First-principles data

MgGaGeN3 (Cc); r2SCAN meta-GGA; G 98 GPa; Young's modulus E 247 GPa
CaSn2O5 (Cmcm); the study of doping limits (r2SCAN, against HSE06's band edges); n-type doping limit below the conduction band minimum -1.08 eV; p-type doping limit above the VBM 1.95 eV; lesser of the p-type doping limit above EV and the n-type doping limit below EC -1.08 eV
ZrTi3 (P63/mmc), (11-20) surface plane; r2SCAN meta-GGA; electron work function 3.41 eV
AuScO2 (P63/mmc); r2SCAN+U+rVV10; net magnetization 0.00 μB per atom